Simulation summary

CaY2GeO6 (R-3) / PBEsol+SOC / calculated smallest direct gap: 4.677 eV
CuInSiS4 (I-4) / LDA / calculated smallest direct gap: 1.622 eV
Ag2VPO6 (C2/m), biaxial ε_∥ = +1%, (010) plane / HSE06 / calculated smallest direct gap: 3.410 eV
Ba2ZnH6 (P-3m1), +2.4% biaxial strain in the (0001) plane / HSE06 / calculated smallest direct gap: 2.497 eV